Calculated properties

Ag4 Cd2 Ge1 S8 Sn1 [Pm], under an applied pressure of 3 GPa
functional: BEEF-vdW
average electron effective mass: 0.14 mₑ

Bi1 In1 Se2 [R3m], uniaxial strain ε = +0.5% along [11̄00]
functional: r²SCAN+rVV10
average electron effective mass: 0.22 mₑ